Computed values

At the HSE06 level, a tin dopant on an indium site in trigonal InGa2AlP4 (P3m1) (substituted fraction x = 1/4) shows a substitutional energy of 1.54 eV.
At the PBEsol level, orthorhombic calcium diantimonide (Fddd) shows an a of 6.262 Å, a lattice parameter b of 6.264 Å and a length of lattice vector c of 33.17 Å.
At the SevenNet-0 (machine-learned potential) level, tetragonal Cs4Rb4TeSe3 (I4mm) shows a V/N of 50.1 Å3/atom.
At the r2SCAN level, a sulfur dopant on a selenium site (site 1 of 3) in wurtz-stannite MgCu2SiSe4 (substituted fraction x = 1/16) shows a substitutional energy of -0.41 eV.
According to r2SCAN+SOC, a gallium dopant on an indium site (site 2 of 3) in hexagonal Pt3In2 (P6_3/mmc) (substituted fraction x = 1/16) has a DOS within ~0.4 eV of EF of 0.239 states/eV per atom.
According to MS-PBEl, a neutral vanadium-on-manganese antisite defect in triclinic manganese pyrovanadate (P-1) (pure-element reservoirs, 66-atom supercell) (remark: doubtful: it includes the strain energy of another functional's geometry) has an E_form of -1.10 eV.
At the vdW-DF3-opt1 level, hexagonal Hf3Co2Zn3 (P-62m) shows a DOS within ~0.2 eV of EF of 0.670 states/eV per atom.
At the PET-OMat-S (machine-learned potential) level, a neutral vacancy on the cobalt sublattice in orthorhombic ZrCoZn4 (Pmma) (pure-element reservoirs, 24-atom supercell) shows an E_form of 0.14 eV.
At the RS-DDH level, trigonal RbLiCrO4 (P31c) shows a theoretical widest DOS gap near the Fermi level EF of 6.183 eV and a theoretical highest occupied to lowest unoccupied eigenvalue gap of 6.183 eV.
According to r2SCAN, the (100) surface of orthorhombic NbCoAl (Pnma) (t_film = 6.0 Å) has a work function φ of 4.36 eV.
At the r2SCAN level, a neutral Pd vacancy (next to 4 Nb and 8 Pd) in Nb4Pd5 (I4/mmm) (27-atom cell, Pd-rich) shows an E_form of 2.02 eV.
At the PBEsol level, the (100) surface of tetragonal Cd4HgTe5 (I-4m2) (t_film = 9.2 Å) shows an ionisation energy of 5.19 eV.